- single copper adatom on Ta(110) whose surface layer is a quarter Si: r2SCAN+rVV10 (remark: the added element's arrangement is assumed) nearest-neighbor Ta distance at the saddle point of the minimum-barrier hop 2.50 Å, transition-state height above the clean surface's topmost atom, for the lowest-barrier hop 1.99 Å, Bader charge at the saddle point for the most favorable hop -0.39 e, abs(μ_spin) on the adatom (Hirshfeld, easiest-hop saddle) 0.00 μ_B
- one C adatom on pristine θ-TaN(0001) with Ta termination: rev-vdW-DF2 adatom–Ta bond length (shortest) at the most stable site 2.07 Å, height above the topmost atom of the clean surface at the most stable adsorption site 1.25 Å, net atomic charge from Bader analysis at the most stable site -1.36 e, absolute Hirshfeld spin moment of the adatom at its most stable site 0.00 μ_B
- a single Cu adatom on two layers of pseudomorphic Ta on Mo(110): r2SCAN+rVV10 (remark: the added element's arrangement is assumed) adatom–Ta bond length (shortest) at the most stable site 2.56 Å, height above the topmost atom of the clean surface at the most stable adsorption site 1.96 Å, net atomic charge from Bader analysis at the most stable site -0.39 e, absolute Hirshfeld spin moment of the adatom at its most stable site 0.00 μ_B